First-principles data

crystal  space group  case  functional  remark  result
SiHCl₃* dissociation to SiCl₃* + H* over Si-precovered, Si-terminated TaSi₂(10-12) (7.9 adatoms/nm²)  -  supercell area of 1.53 nm²  harmonic transition-state theory on rev-vdW-DF2  this method missed its lab check on clean surfaces' barriers  log10 of the forward rate constant in s⁻¹ (200 °C) 5.6; log10 of the forward rate constant in s⁻¹ (300 °C) 6.7; log10 of the forward rate constant in s⁻¹ (400 °C) 7.4; log10 of the backward rate constant in s⁻¹ (300 °C, per site at unit coverages) 5.8; log10 of the reaction probability per collision from the gas (300 °C) -5.3
Al(C₂H₅)₃Cl* → Al(C₂H₅)₃* + Cl*, Al/Cu-terminated η2-CuAl(001), axes b < c < a  -  -  harmonic transition-state theory on RPBE//rev-vdW-DF2  only an estimate, as no saddle converged  log10 of the forward rate constant in s⁻¹ (200 °C) 3.8; log10 of the forward rate constant in s⁻¹ (300 °C) 5.5; log10 of the forward rate constant in s⁻¹ (400 °C) 6.6; log10 of the backward rate constant in s⁻¹ (300 °C, per site at unit coverages) 4.3
CCCHCO* → CHCC* + CO* on Ir(100)  -  -  RPBE//rev-vdW-DF2  -  activation barrier from the adsorbed reactant 0.82 eV
orthorhombic tantalum(V) nitride  -  Mn at the Ta position, 8f site, CN = 6 (N), mean bond length 2.09 Å, elemental-referenced Δμ_Mn = -0.44 eV and Δμ_Ta = -1.68 eV  r²SCAN with HSE06 band edges  not checked against measurements  formation energy with Fermi level at valence band top (charge +2) 2.96 eV; formation energy with Fermi level at valence band top (charge +1) 2.92 eV
V_O near the interface of HfO₂/SiO₂ on Si₀.₇₅Ge₀.₂₅(001) pseudomorphically strained to Si  -  1.2 Å into the amorphous SiO2 from interface 1, the upper (001) face of Si0.75Ge0.25 against SiO2, total charge 0, reaction: Si-Si + HF → Si-F + H-Si  r2SCAN  one path at one site in one model; may include a change elsewhere in the stack; not checked against measurements  energy of the initial state relative to the neutral site alone and HF in the gas -0.30 eV; energy of the transition state relative to the neutral site alone and HF in the gas 0.62 eV; energy of the final state relative to the neutral site alone and HF in the gas -2.65 eV
F-43m CdTe containing 2.3×10²⁰ cm⁻³ of Li_Cd defects (1.56% of Cd sites)  -  regular array of uncharged dopant atoms, r2SCAN+rVV10-optimized cell of the undoped host, spin-orbit effects omitted  LAK on r²SCAN geometries  not checked against measurements  dopant scattering potential for holes (rms matrix element times cell volume, between states 0.42 Å⁻¹ apart and 0.12 eV from the band edge) 26 eV Å³
bare hexagonal La2O3(0001)  -  surface O atom (bonded to 4 La; 0.8 Å below the adsorbate-free surface's top heavy atom) beside reacted HCOOH (split into CHO2 (on La) and H (on O)), coverage 0.83 per nm²  r²SCAN on r²SCAN+rVV10 geometries  other products may be lower  Bader charge of O (ground state) -1.36 e
hexagonal gallium nitride  -  complex formed by Fe at the Ga position and Ge at the Ga position, charge +1, spin 5/2, about Cs symmetry, nucleus: Ga with 4 N at 1.95 Å, 3.19 Å from the atom with the most spin  DD-PBE0 on HSE06 geometries  the isotropic part lacks core polarization  isotropic ⁶⁹Ga hyperfine coupling a 5.87 MHz; axial ⁶⁹Ga hyperfine coupling b (A∥ = a + 2b) 1.22 MHz
solid Ru(C5Me5)(CO)2Cl  -  molecular crystal, P-1, Z = 2 (primitive cell), ordered model of the disordered structure  rev-vdW-DF2  this method missed its lab check on differences between like compounds; melting and decomposition are ignored; this method overstates metal-organics' vapor pressures, on average over tenfold; this functional's sublimation energies depend on the pseudopotentials  log10 of the vapor pressure in Pa (25 °C) -3.1; log10 of the vapor pressure in Pa (75 °C) -0.3; log10 of the vapor pressure in Pa (125 °C) 1.8; log10 of the vapor pressure in Pa (175 °C) 3.4; sublimation temperature at a vapor pressure of 1 Torr 407 K
amorphous Al2O3 on amorphous SiO2  -  Al atom (bonded to 3 O at 1.79 to 1.89 Å and 1 Al at 2.73 Å; 1.5 Å from the defect's centre; 2.1 Å into the amorphous Al2O3 from the interface) at an O vacancy (charge 0; 2.6 Å into the amorphous Al2O3 from the interface) in a stack  HSE06  one small model of the interface  intrinsic-atomic-orbital (IAO) charge of Al (ground state) 0.89 e
interstitial Ni in amorphous Zr₂Al₂O₇  -  q = 0 e, averaged over the simulation cells  r2SCAN  not checked against measurements; a learned potential made the glass; charge or spin leaves the guest in some cells; an electronic state is unsure  barrier to migrate 10 Å from its lowest site 1.86 eV
gaseous MoO2(OiPr)  -  name: isopropoxodioxomolybdenum  G0W0@ωB97X-D3(BJ)//ωB97X-D3(BJ)  not checked against measurements  binding energy of occupied level 13 (counted from the highest, with levels of like energy grouped) 15.6 eV; binding energy of occupied level 14 (counted from the highest, with levels of like energy grouped) 16.3 eV; binding energy of occupied level 15 (counted from the highest, with levels of like energy grouped) 17.1 eV; binding energy of occupied level 16 (counted from the highest, with levels of like energy grouped) 20.1 eV; binding energy of occupied level 17 (counted from the highest, with levels of like energy grouped) 23.1 eV; binding energy of occupied level 18 (counted from the highest, with levels of like energy grouped) 25.1 eV
Cu replacing Ni at the coincidence interface joining the Si-terminated (111) face of NiSi₂ to the Ti-terminated (111) face of TiN  -  Γ = 1/0.88 atoms/nm², 7:12 interface supercell, twisted by 10.9°, TiN lattice strained -2.8% and -2.8%  r2SCAN  this method missed its lab check; an idealized interface, with no sites tried inside the TiN; the conductor would break within itself first  Rice-Wang change in the work of separation per solute atom (negative if embrittling) (solute on the TiN fracture surface) 1.40 eV; change in the work of separation per area (solute on the TiN fracture surface) 0.26 J/m²
low-density a-InGaZnO₄ (ρ = 4.75 g/cm³)  -  O atom (bonded to 3 In; 2.38 Å from the defect) at an O vacancy holding one H (charge -1; as H on metal; the missing O was bonded to 3 In; nearest metals In at 1.7 Å, In at 1.7 Å, In at 2.2 Å, Zn at 3.1 Å and Zn at 3.3 Å)  r2SCAN  such values missed their lab check; a learned potential made the glass; it may ionize in a larger cell; metals trap two of the electrons, and in HSE06 such forms are almost never as stable as charge +1  quadrupole coupling C_Q of ¹⁷O 3.76 MHz; field-gradient asymmetry η 0.56
aqueous [Zr(C6H5O3)(OH)3(H2O)]  -  distorted octahedral, singlet, ligand bound by 1 carbonyl O and 1 phenolic O; ligand, in any protonation state: maltolate  B3LYP-D4/C-PCM with no outer waters  -  bond length from Zr to the ligand's phenolic O 2.143 Å; bond length from Zr to the ligand's carbonyl O 2.268 Å; shortest bond length from Zr to hydroxide 2.009 Å; longest bond length from Zr to hydroxide 2.020 Å; bond length from Zr to water 2.387 Å
MgO  Fm-3m  F on O's site next to a vacancy of Mg, charge 0, spin 1/2, about C4v symmetry, nucleus: O with 6 Mg at 2.08 to 2.14 Å, 2.94 Å from the atom with the most spin, mean of 4 alike  r²SCAN on HSE06 geometries  HSE06, which gave the structure, may spread the hole too far  quadrupole coupling eQVzz/h of ¹⁷O -0.74 MHz; net spin on the atom (in its Voronoi cell) 0.034 electrons